| crystal | space group | theory | result |
|---|---|---|---|
| FrLiPo | P4/nmm | r²SCAN shifted to the HSE06 gap with spin–orbit coupling | calculated absorption onset relative to the band gap 0.26 eV; optical absorption edge at 10 μm⁻¹ (direct transitions only) 2.60 eV; α at 589 nm (direct transitions only) 5.7 per μm; ideal PCE at 0.5 μm absorber thickness (direct transitions only) 25.3 % |
| CuInHfSeS<sub>2</sub> | No. 63 | DFT-HSE06 | calculated energy gap 1.30 eV |
| calcium magnesium manganese oxide CaMg<sub>6</sub>MnO<sub>8</sub> | No. 123 | r²SCAN+U | shear modulus 110 GPa; Young's modulus E 266 GPa; lateral contraction ratio ν 0.21; D<sub>calc</sub> 3.75 g/cm^3; bulk modulus B 153 GPa; A<sub>U</sub> 0.10 |
| C12H15Cl2NO2S | Cc | r²SCAN+rVV10 | energy above the hull (EAH) 223 meV per atom; cohesive energy 4.57 eV/atom; D<sub>calc</sub> 1.52 g/cm^3 |
| intermetallic Hf<sub>3</sub>Zr<sub>2</sub>In | No. 65 | DFT-r2SCAN | hyperbolic bandwidth 0.00 eV; mean imaginary dielectric constant ε₂ due to interband transitions at wavelengths of 800 to 2500 nm 45 |
| intermetallic La<sub>2</sub>Ir<sub>5</sub>Cu<sub>5</sub> | No. 47 | DFT-r2SCAN | density of states at the Fermi level 0.56 per eV per atom |
| C<sub>16</sub>H<sub>13</sub>IN<sub>2</sub>S | No. 2 | DFT-HSE06 | calculated energy gap 3.46 eV |
| intermetallic Y<sub>2</sub>IrAl | No. 11 | DFT-r2SCAN | CIELAB lightness L* 77; colour parameter a* 4; b* 9; CIELAB chroma C* 10 |
| intermetallic BaAgZn<sub>2</sub>Ga | No. 44 | DFT-r2SCAN | shear modulus 19.3 GPa; Young's modulus E 51.5 GPa; lateral contraction ratio ν 0.33; D<sub>calc</sub> 6.55 g/cm^3; bulk modulus B 51.8 GPa; A<sub>U</sub> 1.2 |
| intermetallic Er<sub>4</sub>RhIn | No. 216 | DFT-r2SCAN | density of states at the Fermi level 0.42 per eV per atom |
| CaLaAgSe2S | Cmcm | r²SCAN+rVV10 shifted to the HSE06 gap | long-wavelength index of refraction 2.60; ε<sub>∞</sub> 6.77; index of refraction at 589 nm 2.83; long-wavelength birefringence 0.060; birefringence at a wavelength of 589 nm 0.088; optical absorption edge at 1 μm⁻¹ (direct transitions only) 2.70 eV |
| La<sub>6</sub>Sn<sub>2</sub>SbSe<sub>3</sub> | No. 12 | r²SCAN+rVV10 | selenium 4p density of states at the Fermi energy per eV per selenium atom 0.042 |